DFT results

1. Ti3NbNi2Al6 (P2/m): DFT (PBE) formation enthalpy -0.44 eV/atom
2. IrAuGe2 (Pmn21): DFT (PBEsol) formation enthalpy -0.14 eV/atom
3. Ag4OS (P-43m): PBEsol+D3(BJ) formation enthalpy 0.10 eV/atom
4. ScTaO4 (P-4m2): DFT (PBE) (remark: doubtful: it includes the strain energy of another functional's geometry) formation enthalpy -3.09 eV/atom
5. Pt3Se2Te4 (C2/m), C2/m order with 50% unlike pairs: MACE-MPA-0 (machine-learned potential) (remark: doubtful: it includes the strain energy of another functional's geometry) formation enthalpy -0.40 eV/atom
6. InGaSbAs (P3m1): SevenNet-0 (machine-learned potential) formation enthalpy -0.16 eV/atom
7. lithium gallate (P41212): DFT-LDA (remark: doubtful: it includes the strain energy of another functional's geometry) formation enthalpy -2.20 eV/atom
8. In4GaAlP6 (Cm): DFT (PBE) formation enthalpy -0.33 eV/atom
9. TiNbO4 (Cmmm): vdW-DF-C09 (remark: doubtful: it includes the strain energy of another functional's geometry) formation enthalpy -3.06 eV/atom
10. YGaN2 (P3m1): PBE+D2 (remark: doubtful: it includes the strain energy of another functional's geometry) formation enthalpy -0.92 eV/atom
11. Sc4AlN5 (R-3m): MACE-MPA-0+D3(BJ) (machine-learned potential) formation enthalpy -1.94 eV/atom
12. cubic lead hafnate (Pm-3m), started as Pm-3m: DFT (PBEsol) formation enthalpy -2.63 eV/atom